DFT results

Task: estimate the PBEsol result for N3Sc2Ti2 (space group C2/m, No. 12).
Answer: net spin moment 0.00 μB per atom

Task: estimate the r2SCAN+D4 result for alpha-Th.
Answer: net spin moment 0.00 μB per atom

Task: estimate the r2SCAN result for CsAg2BiS3 (space group P21/c).
Answer: net spin moment 0.00 μB per atom

Task: estimate the r2SCAN+rVV10 result for BiGa3Te2 (space group I4/mmm, No. 139).
Answer: net spin moment 0.00 μB per atom

Task: estimate the HSE06 result for TlV3O8 (space group P21/m).
Answer: net spin moment 0.00 μB per atom

Q: What does r2SCAN give for PrNi2Pt3 (space group P6/mmm) (remark: 4f moments left out; the magnetic order is undecided)?
A: The net spin moment is 0.00 μB per atom.

Q: What does r2SCAN give for OTi4 (space group P312, No. 149)?
A: The net spin moment is 0.00 μB per atom.

Task: estimate the r2SCANh result for Al8Cu16In7S16SbSe16 (space group P1, No. 1).
Answer: net spin moment 0.00 μB per atom

Task: estimate the r2SCAN result for GaMn6Sn5Zr (space group P-6m2, No. 187).
Answer: net spin moment 0.00 μB per atom

Task: estimate the r2SCAN result for CaP2Sr (space group P-62m, No. 189).
Answer: net spin moment 0.00 μB per atom

Task: estimate the HSE06 result for rock salt SSr.
Answer: net spin moment 0.00 μB per atom

Q: What does r2SCAN+U give for beta-tungsten oxide (O29W10) (remark: the magnetic order is undecided)?
A: The net spin moment is 0.01 μB per atom.

Q: What does r2SCAN give for Nb2RuTa2 (space group I4/mmm, No. 139)?
A: The net spin moment is 0.00 μB per atom.

Task: estimate the r2SCAN+rVV10 result for Mn3Rb2S4 (space group Ibam, No. 72).
Answer: net spin moment 0.00 μB per atom

Task: estimate the r2SCAN result for Au2PdZn (space group I4/mmm, No. 139).
Answer: net spin moment 0.00 μB per atom

Q: What does r2SCAN+rVV10 give for Hg12Mg (space group Im-3, No. 204)?
A: The net spin moment is 0.00 μB per atom.